low-cristobalite SiO2(101) with 4.9 F per nm², ligand transfer F* + Al(CH3)3 → CH3* + AlF(CH3)2, which hands CH3 to a top Si atom (originally bonded to 3 O and 1 F), 1.63 nm² cell
functional: ωB97M-V//r²SCAN+rVV10
remark: r2SCAN+rVV10 missed its lab check on barriers; a higher saddle may lie on the way
forward activation barrier starting from the adsorbed reactant: 0.63 eV
ΔE_TS (relative to the separated reactants): 0.15 eV
transition-state energy relative to the adsorbed products: 1.58 eV
effective activation energy E_a,eff (largest uphill climb from any state to a later one, desorption included): 0.66 eV

Si(100)-(2×1), with one Cl on each dimer atom, etch step (*Ge)(*Si)(*SiCl)SiCl + HCl(g) → (*Ge)(*SiCl)SiCl2 + *SiH (HCl breaking the Si-Si back bond; Ge in place of one of the site's Si neighbours), 1.18 nm² cell
functional: rev-vdW-DF2//r²SCAN+rVV10
remark: r2SCAN+rVV10 missed its lab check on barriers; a higher saddle may lie on the way
E(TS) − E(adsorbed reactants): 1.50 eV
ΔE_TS vs. isolated reactants: 1.36 eV
reverse barrier: 1.28 eV
overall energy barrier (largest rise from any state to a later one): 1.50 eV